Computed values

Compound	Theory	Remark	Formation energy (against Al(s), CH4(g), NH3(g) and H2(g)) [eV]
Al(N(CH3)2)(C2H5) on the Al-terminated Al3Ta(110) surface	RPBE//rev-vdW-DF2	the same calculation in rev-vdW-DF2 missed its lab check	3.07